Rb2LiRhH6 (P-3m1), (11-20) surface, 5.9 Å film
functional: r2SCAN meta-GGA
theoretical lowest direct bandgap: 3.226 eV

Ti5NbC6 (#164), Vac_C^{0} (site 1 of 3), 48-site supercell
functional: DFT (PBEsol)
DOS within ~0.4 eV of EF: 0.255 states/eV per atom

Cs2Pt3S4 (Fmmm), neutral S vacancy, 36-atom cell
functional: DD-PBE0
theoretical widest DOS gap near the Fermi level EF: 2.415 eV
theoretical E_gap (HOMO-LUMO): 2.415 eV

LiCsTeBr2Cl4 (#5)
functional: DFT (PBEsol)
theoretical VBM–CBM gap: 2.8 eV

Y2Pt4InGa (P-3m1)
functional: HISS+SOC
theoretical VBM–CBM gap: 0.0 eV

Rb2NaMnO4 (P21/m), (010) surface, 8.9 Å film
functional: HSEsol
theoretical VBM–CBM gap: 3.1 eV

MgIr2O6 (P42/mnm), (001) surface, 9.3 Å film
functional: r2SCAN meta-GGA
work function Φ: 5.9 eV

magnesium diboride, (10-11)-oriented film, around 11 Å in thickness
functional: DFT (PBEsol)
DOS within ~0.2 eV of EF: 0.268 states/eV per atom

Sc3Ir6Al2Ga19 (P1), middle pair
functional: DFT (PBEsol)
remark: doubtful: the cells may differ in a second way, such as a distortion that only some of them made, so their differences needn't come from the stated change
E_int of the pair (< 0 for attraction): -0.300 eV

Bi2Sc2Sr2S (#139)
functional: DFT (PBEsol)
remark: without LO-TO splitting
maximum zone-center phonon frequency (no LO-TO splitting): 452 cm-1

W4NbZr (#216), Nb_W^{0}, 24-site supercell
functional: MS2
DOS within ~0.4 eV of EF: 0.521 states/eV per atom

Ga2Al2NP3 (R3m)
functional: DFT (PBEsol)
C44: 46.35 GPa
Voigt-Reuss-Hill Poisson ratio ν_VRH: 0.285
estimated Vickers hardness (empirical correlation): 7.435 GPa
polycrystalline P-wave velocity: 6.799 km s⁻¹
aggregate shear-wave velocity VS: 3.728 km s⁻¹
Debye temperature (elastic): 475.7 K

Ni2Se3S (#12), free-standing 2D crystal, 2-layer-thick film
functional: r²SCAN+D3(BJ)
work function Φ: 5.2 eV

Cd4GeSiO8 (P2/m), neutral Si-on-Cd antisite (site 1 of 2), 28-atom cell
functional: mBEEF
theoretical widest DOS gap near the Fermi level EF: 1.161 eV
theoretical E_gap (HOMO-LUMO): 0.000 eV

AgFr2SbCl6 (#225), O_i^{0}, 30-atom host supercell, chemical potentials taken from the elemental phases
functional: DFT (PBEsol)
E_form: 2.8 eV

Ga3N2P (P3m1)
functional: r²SCAN+D3(BJ)-ATM
DOS within ~0.2 eV of EF: 0.056 states/eV per atom